First-principles data

When YTiB4 (Pmma) (2 + 2 superlattice) is calculated with r2SCAN, the mean distance from Ti to its 12 nearest neighbours is 2.514 Å. We ran TM on MnAu5 (P-62m) (at 6 GPa) and found that its density of states within about 0.2 eV of the Fermi level is 0.414 states/eV per atom, its spin polarisation near the Fermi level is -30.00 % and its largest spin moment on one atom is 3.993 μB. We ran r2SCAN+rVV10 on Cs$_{2}$NiF$_{5}$ (P4/mmm) (ε = -3.6% along [001], all other strain components zero) and found that its largest spin moment on one atom is 0.821 μB, its energy relative to the unstrained cell is 7.704 meV/atom and its uniaxial stress, positive in tension is -3.600 GPa. We ran HSE06+D3(BJ) on ZrAuBr$_{6}$ (P-1) and found that its density of states within about 0.2 eV of the Fermi level is 0.507 states/eV per atom. We ran PET-MAD-S 1.6 (machine-learned potential) on BaW$_{2}$O$_{6}$ (C2/m) and found that its volume is 15 Å³ per atom. We ran HSE06 on Au$_{2}$HgPbTe$_{4}$ (I-42m) and found that its calculated band gap is 0.0 eV. We ran r2SCAN on TiIrCoAl (F-43m) and found that its magnetic moment is 0.2 μB per atom. We ran HISS on BaIn$_{2}$Sb (P4mm) and found that its calculated band gap is 0.0 eV.